compound & space group & case & theory & remark & result \\
\hline
CdAu5Ti & #8 & - & r²SCAN & - & magnetic moment per atom 0.00 μ_B/atom \\
Sn2AuCs & #63 & - & r²SCAN & - & V/N 33.3 Å3/atom \\
Zn3Cs2S4 & #21 & - & r2SCAN+rVV10 & - & enthalpy of formation -1.15 eV atom⁻¹ \\
ZnNiSb2 & #164 & (10-10) surface plane & RPBE & - & energy of nitrogen adsorption with the revised Perdew–Burke–Ernzerhof (RPBE) functional 1.68 eV \\
CdTe:As,Cl ([As] = 10^17.3 cm⁻³, [Cl] = 10^16.8 cm⁻³) grown at 400 °C with anion share 0.2 & - & - & r2SCAN & in holes, at the solubility limit & log₁₀(doping limit/cm⁻³) 18.59 \\
Sn2MgCaO6 & #146 & (11-20) surface plane, against: InP & HSE06, with the vacuum from r2SCAN+rVV10 & - & ionization energy I from DFT-HSE06 8.36 eV; HSE06 electron affinity 4.32 eV \\
Cu2CaO4 & #141 & - & r²SCAN & - & magnetic moment per atom 0.00 μ_B/atom \\
Si: the Si(001) surface with 1 Cl and 2 F added, and 1 Si removed, structure ce1566 & - & - & r²SCAN & - & energy difference ΔE with respect to the starting configuration -0.17 eV \\